DFT results

[r2SCAN] Zr at the Σ3 (112)[1-10] symmetric tilt grain boundary in fcc Rh, substituting for Rh 0.5 Å from the boundary plane, one solute atom per 0.71 nm² (remark: this method missed its lab check): segregation energy from a substitutional site in bulk Rh (negative if bound) = -0.07 eV
[r2SCAN] interfacial Pd in the Rh(111)/Ti-TiN(111) coincidence interface (Ti-terminated TiN), substituting on the most compressed Rh site, one solute atom per 1.00 nm², matched at 16:13 surface cells, rotated by 13.9°, TiN strained by -0.4% and -0.4% (remark: not checked against measurements; an idealized interface, with no sites tried inside the TiN): segregation energy from a substitutional site in bulk Rh (negative if bound) = -0.12 eV
[r2SCAN] Al at the coherent interface of Rh(111) with Ru(0001), one solute atom per 0.75 nm², matched at 1:1 surface cells, rotated by 0°, Ru strained by -0.6% and -0.6% (remark: not checked against measurements; an idealized interface, with no sites tried inside the Ru): segregation energy from a substitutional site in bulk Rh (negative if bound) (most stable site) = 0.05 eV
[r2SCAN] Ta at the coincidence heterointerface of Rh(111) on Si-terminated 3C-SiC(111), substituting on the most compressed Rh site, one solute atom per 0.75 nm², matched at 4:3 surface cells, rotated by 30°, SiC strained by 0.7% and 0.7% (remark: not checked against measurements; an idealized interface, with no sites tried inside the SiC): segregation energy from a substitutional site in bulk Rh (negative if bound) = -0.05 eV